Simulation summary

crystal	symmetry	case	functional	remark	result
bare amorphous InGaZnO4	-	reaction Ta(NMe2)5 → Ta(NMe2)4* + NMe2* (dissociative adsorption), 1.16 nm² surface cell	r2SCAN+rVV10	not checked against measurements; one patch of a glass that a learned potential made; other bonds change too	reaction energy relative to the separated reactants -3.79 eV
pair of neutral Rh and Bi atoms in vacuum	-	lowest-lying state found, rV(r)/(Z_1Z_2) in atomic units	scalar-relativistic r2SCAN	not checked against measurements; lacks spin-orbit coupling, which matters here	screening function at an interatomic distance of 2 Å 2.76e-05; screening function at an interatomic distance of 2.2 Å -5.42e-05; screening function at an interatomic distance of 2.4 Å -8.63e-05
Mg	I4/mmm	-	DFT (r2SCAN)	not checked against measurements; in this method it relaxed into a higher symmetry; the lattice has imaginary phonons at 295 K in one or more functionals	a-axis ρ₀λ figure of merit in the constant-mean-free-path approximation 8.15 ×10⁻¹⁶ Ω m²; resistivity–mean free path product for transport along c, constant-λ approximation 8.19 ×10⁻¹⁶ Ω m²; direction-averaged ρ₀λ product (constant mean free path approximation) 8.16 ×10⁻¹⁶ Ω m²
bilayer of WSSe (Se-W-S from the bottom) on MoSSe (S-Mo-Se from the bottom) sliding from AbA BcB to AbA CaC stacking	-	site order bottom to top, uppercase = anion, coherently strained layers	rev-vdW-DF2	not checked against measurements	lattice constant 3.231 Å; change in the electrostatic potential jump, upper minus lower vacuum 79.0 mV; switchable 2D polarisation (half the magnitude of the change in vertical dipole per unit area) 0.350 pC/m
amorphous In-Ga oxide (In:Ga = 1:5)	-	Ga atom (neighbours O at 1.86, 1.89 and 1.89 Å; nearest metal Ga at 2.86 Å; 1.94 Å from the defect) with the most spin in its sphere at an O vacancy holding one H (charge 0; as H on metal; the missing O was bonded to 3 Ga; nearest metals Ga at 1.9 Å, Ga at 1.9 Å, Ga at 2.0 Å, Ga at 3.1 Å and Ga at 3.6 Å)	DFT (r2SCAN)	not checked against measurements; a learned potential made the glass; this method's Ga and In couplings were 30 to 70% too small in two measured radicals; the isotropic part lacks core polarization; this form is never the stable one in HSE06	isotropic average Tr(A)/3 of the ⁶⁹Ga hyperfine tensor 3863 MHz; ⁶⁹Ga principal hyperfine coupling (smallest in magnitude) 3773 MHz; intermediate-magnitude principal value of the ⁶⁹Ga hyperfine tensor 3775 MHz; ⁶⁹Ga HFC tensor principal value of greatest magnitude 4041 MHz
Ir/IrSi(011), Si-terminated, axes b < a < c	-	surface cell area 1.57 nm²	r2SCAN+rVV10//rev-vdW-DF2	not checked against measurements; at best metastable in rev-vdW-DF2; lies above a mixture of thinner and denser layers in rev-vdW-DF2; may be far too high, as forms that rebuild the surface were set aside	mean energy of formation per adsorbate from Ir(s) at 15.3 per nm² 0.60 eV
gas-phase dissociation ZnHMe → ZnMe + H	-	-	r2SCAN-D4//ωB97X-D3(BJ)	not checked against measurements	BDE(0 K) 3.30 eV
NiSi2	Fm-3m	randomly placed interstitial C atoms, 12.1 per 100 lattice sites	DFT (PBEsol)	the lattice partly rebuilt itself on relaxing; a cell changed shape, which a film might not allow	calculated density 4.62 g/cm3; relative volume difference from the pristine crystal with the same number of sites (uncertain by 0.5 percentage points or more) 9.4 %
fcc Cu(111) / Zr-terminated P6/mmm Zr4Al3(10-10) junction	-	sequence from the lowest layer up, 15:3 near-coincidence of surface cells, strains within 2.5%, 16° rotation between one crystal's close-packed rows and the next's	LAK + Landauer transport	the same calculation in r2SCAN missed its lab check on sharp joins of pure metals; an idealized interface	specific resistance 2.74 fΩ m²; 1 − T̄ for electrons incident from the lower Cu (T̄ = mean transmission probability) 81.0 %; mean electron reflection probability for incidence from the upper Zr₄Al₃ 34.8 %; G/A (Landauer) 0.2113 ×10¹⁵ S/m²
CCN adsorbed on Rh(211)	-	-	RPBE//rev-vdW-DF2	the same calculation in rev-vdW-DF2 missed its lab check	ΔEf (vs. CH₄(g), NH₃(g), H₂(g)) 4.26 eV
amorphous SiO₂ surface bearing 4.1 OH groups per nm²	-	reaction [CH3O3S]* + Ru(tmm)(CO)3 → [CH3O3S]Ru(tmm)(CO)2* + CO (Ru(tmm)(CO)3 = tricarbonyl(trimethylenemethane)ruthenium) at a full inhibitor layer of methanesulfonic acid (bound by MeSO3H + OH* → CH3SO3* + H2O; 3.4 per nm²), supercell area 1.45 nm², p_gas = 10 Pa	transition-state theory on ωB97M-V//r2SCAN+rVV10	not checked against measurements; from a constrained structure, not a true saddle; one patch of a glass that a learned potential made; the slab has a lower form; with estimated vibrations	log10 of the net rate per site in s⁻¹ at 150 °C, ignoring competing reactions -21.0; log10 of the net rate per site in s⁻¹ at 250 °C, ignoring competing reactions -17.4; log10 of the net rate per site in s⁻¹ at 350 °C, ignoring competing reactions -14.8
clean Cu(111) vs. amorphous TiO₂ with 4.1 OH/nm²	-	initial uptake of HfCl4 with no inhibitor, partial pressure of the precursor: 10 Pa	transition-state theory on r2SCAN+rVV10 (no better than guessing on published processes)	this method missed its lab check on sticking probabilities; first steps on ideal surfaces, not a film's selectivity; one patch of a glass that a learned potential made; the limits are for a further step that takes 1 s or no time; this approach missed its lab check on selectivity; uptake on TiO2 may be too high	lower limit of log10 r_uptake(Cu(111)) − log10 r_uptake(TiO₂) at 150 °C -3.0; lower limit of log10 r_uptake(Cu(111)) − log10 r_uptake(TiO₂) at 250 °C -5.5; lower limit of log10 r_uptake(Cu(111)) − log10 r_uptake(TiO₂) at 350 °C -7.2; upper bound of log_10(r_Cu(111)/r_TiO₂), r = uptake rate, at 150 °C 0.0; upper bound of log_10(r_Cu(111)/r_TiO₂), r = uptake rate, at 250 °C 0.0; upper bound of log_10(r_Cu(111)/r_TiO₂), r = uptake rate, at 350 °C 0.0